LAK predicts that tetragonal LuScSi [I4/mmm] (under biaxial strain of -2% in the (001) plane) has a near-Fermi-level density of states (DOS, window half-width ≈ 0.2 eV) of 0.941 states/eV per atom.
r2SCAN predicts that tetragonal Al5N3P2 [I4/mmm] (at the lattice parameters of Al5N3As2) has a near-Fermi-level density of states (DOS, window half-width ≈ 0.2 eV) of 0.220 states/eV per atom.
HSE06 predicts that cubic UAuCu4 [F-43m] ([001] axis strained uniaxially by +1.6%) (remark: not the ground state) has a near-Fermi-level density of states (DOS, window half-width ≈ 0.2 eV) of 0.509 states/eV per atom, a spin polarization around the Fermi energy of 9.37 % and a maximum local spin moment of 1.926 Bohr magnetons.
r2SCAN gives tetragonal NbGe2 [I4/mmm] (under biaxial strain of +0.75% in the (001) plane) a near-Fermi-level density of states (DOS, window half-width ≈ 0.2 eV) of 0.300 states/eV per atom, an average electron speed at the Fermi level of 7.321 10⁵ m/s, a ΔE vs. the undeformed cell of 1.895 meV atom⁻¹ and an average in-plane normal stress (+ tensile, − compressive) of 2.417 GPa.
v2-sregTM predicts that Ca2MgNi4Al3 [P-4m2] (+1.6% uniaxial strain along [001], other dimensions held) (remark: doubtful) has a near-Fermi-level density of states (DOS, window half-width ≈ 0.2 eV) of 0.610 states/eV per atom.
PBEsol gives tetragonal ErCoC [P42/mmc] (remark: doubtful) a near-Fermi-level density of states (DOS, window half-width ≈ 0.2 eV) of 1.919 states/eV per atom and a spin polarization around the Fermi energy of -75.83 %.
rev-vdW-DF2 predicts that orthorhombic TiPt3Li2 [Cmmm] has a near-Fermi-level density of states (DOS, window half-width ≈ 0.2 eV) of 0.327 states/eV per atom.
r2SCAN gives tetragonal ZrIrZn5 [P4/mmm] a near-Fermi-level density of states (DOS, window half-width ≈ 0.2 eV) of 0.316 states/eV per atom.
PBEsol+SOC predicts that monoclinic HfPtTe4 [P2/m] has a near-Fermi-level density of states (DOS, window half-width ≈ 0.2 eV) of 0.482 states/eV per atom.
LDA predicts that Co2C [Pnnm] (+1.6% uniaxial strain along [001]) has a near-Fermi-level density of states (DOS, window half-width ≈ 0.2 eV) of 0.943 states/eV per atom.
AM05 predicts that monoclinic Y2Mn2Ga2B [C2/m] (biaxially strained by +1% in the (100) plane, cell otherwise fixed) has a near-Fermi-level density of states (DOS, window half-width ≈ 0.2 eV) of 0.647 states/eV per atom.
r2SCAN predicts that trigonal Ta2VSiC4 [P3m1] has a near-Fermi-level density of states (DOS, window half-width ≈ 0.2 eV) of 0.294 states/eV per atom, a polycrystalline shear modulus in the Voigt-Reuss-Hill approximation of 91.09 GPa, a VRH-averaged elastic modulus E of 239.6 GPa, a C11 of 365.4 GPa, a C12 of 130.0 GPa and a C13 of 148.6 GPa.